Formula	Symmetry	Case	Theory	Remark	Result
Ti6PdAu	Pm-3	neutral Pd vacancy, 32-atom cell	r²SCAN+SOC	-	density of states within about 0.4 eV of the Fermi level 1.131 states/eV per atom
BaAu12	C2/m	neutral Au monovacancy (site 2 of 6), periodic cell with 26 atoms	r2SCAN meta-GGA	-	density of states within about 0.4 eV of the Fermi level 0.253 states/eV per atom
Ba3SrRu2O9	P-3m1	Mn incorporated on the Ru sublattice, 1 out of 6	r2SCAN meta-GGA	-	density of states within about 0.4 eV of the Fermi level 0.381 states/eV per atom; spin polarisation near the Fermi level 19.86 %; net spin moment of the cell 11.65 μB; largest spin moment on one atom 2.718 μB
Ba2GaAl	R3m	neutral Al monovacancy, periodic cell with 28 atoms	DFT (PBEsol)	-	density of states within about 0.4 eV of the Fermi level 0.985 states/eV per atom
Mg2LaZn3	P6/mmm	Hg incorporated on the Zn sublattice, 1 out of 18	DFT-LDA	-	density of states within about 0.4 eV of the Fermi level 0.449 states/eV per atom
Mn5Si3-type Y5Si3	-	Na incorporated on the Si sublattice, 1 out of 12	r2SCAN meta-GGA	-	density of states within about 0.4 eV of the Fermi level 0.662 states/eV per atom
La2CoNiN	P4/mmm	neutral interstitial H atom, periodic cell with 30 atoms	r²SCAN+rVV10	doubtful: the cells may differ in a second way, such as a distortion that only some of them made, so their differences needn't come from the stated change	density of states within about 0.4 eV of the Fermi level 0.621 states/eV per atom
NpS2	P4/nmm	Sb incorporated on the S sublattice (5-fold site), with 12.5% antimony	DFT-LDA	-	density of states within about 0.4 eV of the Fermi level 2.135 states/eV per atom; spin polarisation near the Fermi level 82.88 %; net spin moment of the cell 11.98 μB; largest spin moment on one atom 3.278 μB
Ti4GeN2	Cmcm	Pb incorporated on the Ti sublattice (14-fold site), 1 out of 24	r²SCAN+SOC	-	density of states within about 0.4 eV of the Fermi level 0.494 states/eV per atom
Hf3Ta2S3Se7	P3m1	-	HSE06+D3(BJ)	-	density of states within about 0.4 eV of the Fermi level 0.256 states/eV per atom
MnTi3C2As2	P3m1	neutral Mn-on-As antisite defect (next to 6 Ti), periodic cell with 32 atoms	OFR2	-	density of states within about 0.4 eV of the Fermi level 0.488 states/eV per atom; spin polarisation near the Fermi level -7.01 %; net spin moment of the cell 11.16 μB; largest spin moment on one atom 3.721 μB
Ru6ZnSi5	C2/m	Pb incorporated on the Si sublattice (site 1 of 3), 1 out of 10	r²SCAN+rVV10	-	density of states within about 0.4 eV of the Fermi level 0.297 states/eV per atom
Y2Ir4RhB4	Fmmm	-	HSE06 hybrid DFT	-	density of states within about 0.4 eV of the Fermi level 0.215 states/eV per atom
ferroferric oxide	Fd-3m	Br incorporated on the Fe sublattice (4-fold site), 1 out of 12	r2SCAN meta-GGA	-	density of states within about 0.4 eV of the Fermi level 0.403 states/eV per atom; spin polarisation near the Fermi level -89.62 %; net spin moment of the cell 53 μB; largest spin moment on one atom 4.008 μB
HfZrBr4Cl2	C2	-	DFT-LDA	doubtful	density of states within about 0.4 eV of the Fermi level 0.637 states/eV per atom
Ba2TiFeO6	Fm-3m	neutral Ti vacancy, 40-atom cell	DFT (PBEsol)	-	density of states within about 0.4 eV of the Fermi level 0.388 states/eV per atom; spin polarisation near the Fermi level 15.53 %